Computed values

## (110) Ti₂CN surface (#123), d_slab = 8.6 Å
DFT (LDA) results
remark: doubtful: it includes the strain energy of another functional's geometry
surface energy per unit area: 1.93 J m-2